Computed values

Compound, Space group, System, Method, Remark, Result
aluminum nitride, P63mc, "C interstitial at a threading edge dislocation, Burgers vector 1/3⟨11-20⟩, line along [0001], glide plane (1-100), core structure: 4 ring, one defect per 10.0 Å of line", r2SCAN, "this method missed its lab check in Si; the clean core has a lower form, which was corrected for; the core shifts or is rebuilt, so it depends on the defects' spacing", "binding energy to the dislocation (positive if they attract, Fermi level 0.56 eV above the valence band) 5.25 eV; binding energy to the dislocation (positive if they attract, Fermi level 3.09 eV above the valence band) 5.80 eV"
hydroxyl-terminated hexagonal La2O3(0001) with a surface OH density of 10.0 nm⁻², -, "Si atom (in C3H9Si; bonded to 3 C, and to O of the surface) of reacted SiMe3Cl (split into C3H9Si (on O) and Cl (on La)), at a coverage of 0.83/nm²", r2SCAN ΔSCF on r2SCAN+rVV10 geometries, "its lab check passed, but had no case like this; one of several forms of this termination; the surface is metastable, as it has a lower form; other products may be lower; a little less sure, as it converged slowly", "core-level Si 2p3/2 binding energy (from the vacuum level of the adsorbate-free surface, calibrated to one measured line) 104.28 eV"
"HBr adsorbed on germanium (100)-(2×1) with one SH and one H on every dimer, the SH groups lined up on the same side of the row", -, "molecular adsorption, coverage 0.78 nm⁻²", RPBE-D3//r2SCAN+rVV10, not checked against measurements, adsorption energy (negative if bound) -0.34 eV
the gas-phase oxygen transfer Ru(CH3)Cp(CO) + N2O → RuO(CH3)Cp(CO) + N2, -, -, ωB97X-D3(BJ), spin-contaminated, "activation entropy at 298 K and 1 bar (from separated reactants, singlet path) -152.6 J/(mol K); zero-point contribution to the activation enthalpy (from separated reactants, singlet path) -2.1 kJ/mol"
α-Al2O3, R-3c, "Hf on Al's site next to N on O's site, charge +1, spin 1/2, about C1 symmetry, nucleus: N with 3 Al at 1.91 to 2.06 Å and 1 Hf at 2.16 Å, part of the defect and with the most spin", DD-PBE0 on HSE06 geometries, -, isotropic ¹⁴N hyperfine coupling a 23.4 MHz; axial ¹⁴N hyperfine coupling b (A∥ = a + 2b) 38.3 MHz; quadrupole coupling eQVzz/h of ¹⁴N 6.09 MHz; net spin on the atom (in its Voronoi cell) 0.831 electrons
gaseous pyridine, -, "N atom (bonded to 2 C), isolated, in vacuum", CCSD(T) with a fixed core hole on r2SCAN+rVV10 geometries, -, core-level N 1s binding-energy shift (relative to N bonded to 3 H in gaseous NH3) -0.78 eV
"indium zinc oxide (amorphous, 1 In per 1 Zn)", -, "Zn atom (bonded to 4 O at 1.91 to 2.16 Å), quenched, defect-free, sample ID 7", HSE06 on r2SCAN geometries, such values missed their lab check; a learned potential made the glass, quadrupole coupling C_Q of ⁶⁷Zn 25.3 MHz
additional Be atom in F-doped silica glass (SiOF) with 7% F, -, "q = 0, ensemble mean over amorphous models, lowest-energy site in each", r2SCAN, this method missed its lab check; the glass is a bond-switching model, distance from Be to its nearest atom 1.43 Å
reaction Ni(CO)4* → Ni(CO)3* + CO* on the Al/Ni termination of NiAl(110) precovered by CO at 4.3 per nm², -, periodic surface cell of 0.94 square nanometres, optB88-vdW//rev-vdW-DF2, the same calculation in rev-vdW-DF2 missed its lab check on clean surfaces' barriers; any barrier to entering the layer is left out, energy of the transition state relative to the gas-phase reactant -1.38 eV
reaction NiCp(NO)* → Ni(cyclo[CCHCHCHCH])(NO)* + H* on Si-terminated NiSi2(111) precovered with 15.6 Si per nm², -, periodic surface cell of 1.15 square nanometres, r2SCAN+rVV10//rev-vdW-DF2, the same calculation in rev-vdW-DF2 missed its lab check on clean surfaces' barriers; the surface itself rearranges, "activation barrier from the adsorbed reactant 2.02 eV; energy of the transition state relative to the gas-phase reactant 0.44 eV; energy of the transition state less that on the clean surface, both relative to the gas 0.88 eV"
"O2 adsorbed on Cu(100) with 0.5 ML Cl in fourfold hollow sites, c(2×2)", -, "molecular adsorption, coverage 0.99 nm⁻²", rev-vdW-DF2, not checked against measurements, adsorption energy (negative if bound) -0.10 eV
GaN capped with Si3N4 on its polar surfaces, -, "interstitial H (charge -1; 1.0 Å into the amorphous Si3N4 from the interface at the N face (000-1) of GaN; nearest its centre are H at 0.0 Å, Si at 1.5 Å and H at 2.2 Å) in a stack", PBEsol on HSE06 geometries, atoms' shifts narrowly missed their lab check; one small model of the interface, "initial-state N 1s binding-energy shift caused by the defect (one atom 2.8 Å from the defect's centre) -0.31 eV; initial-state Si 2p binding-energy shift caused by the defect (one atom 3.0 Å from the defect's centre) -0.68 eV; initial-state N 1s binding-energy shift caused by the defect (one atom 3.0 Å from the defect's centre, the lower in value of 2 sorts there) -0.44 eV; initial-state N 1s binding-energy shift caused by the defect (one atom 3.0 Å from the defect's centre, the higher in value of 2 sorts there) -0.35 eV; initial-state Ga 2p binding-energy shift caused by the defect (one atom 3.0 Å from the defect's centre) -0.51 eV; initial-state N 1s binding-energy shift caused by the defect (one atom 3.1 Å from the defect's centre) -0.34 eV"
β-Si3N4(0001) with 6.0 NH2 and 6.0 NH per nm², -, "band of the N-H stretch of weakly hydrogen-bonded NH bonded to Hf and Si (one mode per cell) at the reacting site after the step N-Hf(NH2)(NMe2)2* + NH3 → N-Hf(NH2)2(NMe2)* + HNMe2 (earlier: Hf(NMe2)4 binds at N-H and loses NMe2 as HNMe2, then NH3 replaces the grafted group's NMe2 with NH2, releasing HNMe2), 1.5 nm² cell", PBEsol, such values missed their lab check in r2SCAN+rVV10; another conformer than in r2SCAN+rVV10; the product may have lower forms, harmonic wavenumber 3432 cm-1
OH-terminated α-cristobalite SiO2(101) with 4.9 single Si-OH groups per nm², -, "band of the O-H stretch of weakly hydrogen-bonded OH bonded to Si (the higher in wavenumber of 2 such; 2 modes per cell) at the reacting site before the step O-H* + Hf(NEtMe)4 → O-Hf(NEtMe)3* + HNEtMe, slab model with a cell area of 1.6 nm²", rev-vdW-DF2, -, mean length of the stretching bonds 0.976 Å
bare Cu2O(111), -, "Si atom (in H2ISi; bonded to 2 H and I, and to O of the surface) of reacted SiH2I2 (split into H2ISi (on Cu and O) and I (on Cu)), coverage 0.81 per nm²", HSE06 ΔSCF on r2SCAN+rVV10 geometries, "its lab check passed, but had no case like this; another termination may be more stable; the surface is metastable, as it has a lower form; includes a rearrangement of the slab; other products may be lower; less sure, as electrons probably drifted into a level that the hole pulls down", "core-level Si 2p3/2 binding energy (from the vacuum level of the adsorbate-free surface, calibrated to one measured line) 107.21 eV"
amorphous In-Zn oxide (In:Zn = 5:1), -, "In atom (bonded to 5 O; 3.22 Å from the defect) at an O vacancy holding one H (charge +1; as H on metal; the missing O was bonded to 2 In and 1 Zn; nearest metals Zn at 1.9 Å, In at 2.2 Å, In at 2.5 Å, Zn at 3.2 Å and In at 3.2 Å)", HSE06 on r2SCAN geometries, "such values missed their lab check, which had only other elements; a learned potential made the glass", quadrupole coupling C_Q of ¹¹⁵In 308 MHz
Si-Ge bond breaking by H2O in the water-solvated Si(GeH3)(SiH3)(OH)-GeH3 cluster model of SiGe, -, "direct pathway with no adduct intermediate, in pure water, 3 extra water molecules treated explicitly", PBE0-D3(BJ)/SMD//B3LYP-D4, this method missed its lab check; the change with temperature is unreliable; ωB97M-V's barriers for Ge and SiGe are far above those from measured etch rates, "log10 of the Eyring rate per bond in s⁻¹ (80 °C, in pure water) -1.0; log10 of the Eyring rate per bond in s⁻¹ (160 °C, in pure water) -0.1"
the reaction RuF5* → RuF4* + F* on Ru/Si-terminated CsCl-type RuSi(110) precovered with 6.2 Cl per nm², -, 0.97 nm² cell, harmonic transition-state theory on r2SCAN+rVV10//rev-vdW-DF2, "the same calculation in rev-vdW-DF2 missed its lab check on clean surfaces' barriers; the saddle has no imaginary mode on a rigid slab; the surface itself rearranges; the search may have missed a lower arrangement of the layer; may be too fast, as any rise to the separated fragments isn't counted", "log10 of the reaction probability per collision from the gas (300 °C, if the layer doesn't block it) 0.0"
amorphous Ga2O3, -, "Ga atom (bonded to 6 O; 3.82 Å from the defect) at an O vacancy holding one H (charge +1; as H on metal; the missing O was bonded to 3 Ga; nearest metals Ga at 1.7 Å, Ga at 1.9 Å, Ga at 2.8 Å, Ga at 2.9 Å and Ga at 3.2 Å)", HSE06 on r2SCAN geometries, such values missed their lab check; a learned potential made the glass, quadrupole coupling C_Q of ⁷¹Ga 21.5 MHz
clean Si(001)-2×1, -, "band of the symmetric Ge-H stretch of GeH2 bonded to two Ge (one mode per cell) at the reacting site after the step Ge2H6(g) → Ge2H5* + H* (at the two atoms of one dimer (bare Si and bare Ge)), 2.4 nm² cell", PBEsol, the product may have lower forms, harmonic wavenumber 2044 cm-1
"indium zinc oxide (amorphous, 2 In per 1 Zn)", -, "O atom (bonded to 3 In; to 3 In and 1 Zn without the defect; 2.61 Å from the defect) at an O vacancy holding two H (charge +2; as one H on metal and a hydroxyl; the missing O was bonded to 4 In; nearest metals In at 2.1 Å, In at 2.3 Å, In at 2.3 Å, In at 2.7 Å and Zn at 3.7 Å)", r2SCAN, such values missed their lab check; a learned potential made the glass, quadrupole coupling C_Q of ¹⁷O 4.69 MHz; field-gradient asymmetry η 0.57
amorphous In-Ga-Zn-O (In:Ga:Zn = 1:4:1), -, "Ga atom (bonded to 4 O; 3.73 Å from the defect) at an O vacancy (charge +2; the missing O was bonded to 1 In, 2 Ga and 1 Zn; nearest metals Ga at 1.9 Å, Zn at 2.2 Å, In at 2.3 Å, Ga at 2.4 Å and Ga at 3.5 Å)", r2SCAN, "not checked against measurements; a learned potential made the glass; includes a lasting rearrangement of the glass; without the cell's charged background, about 0.2 eV higher per unit of positive charge; with the core hole its sign may differ", initial-state Ga 1s binding-energy shift (relative to its element's mean in the defect-free film) 0.67 eV; initial-state Ga 1s binding-energy shift (relative to the same atom without the defect) 0.12 eV
AlH2F(ads) → AlH2(ads) + F(ads) on Al-terminated Ni2Al3(10-11), -, -, harmonic transition-state theory on optB88-vdW//rev-vdW-DF2, the same calculation in rev-vdW-DF2 missed its lab check on barriers, "log10 of the forward rate constant in s⁻¹ (200 °C) 8.3; log10 of the forward rate constant in s⁻¹ (300 °C) 9.1; log10 of the forward rate constant in s⁻¹ (400 °C) 9.7; log10 of the backward rate constant in s⁻¹ (300 °C, per site at unit coverages) 10.2; log10 of the reaction probability per collision from the gas (300 °C) 0.0"
an O vacancy with added N near the interface of amorphous SiO2 on β-Ga2O3(-201), -, 1.0 Å into the β-Ga2O3 from interface 1, HSE06, one site in one model; the defect moves or rebonds away from this site; this method missed its lab check, isotropic O-17 hyperfine coupling of the atom with the most spin (charge state +3) -36.5 MHz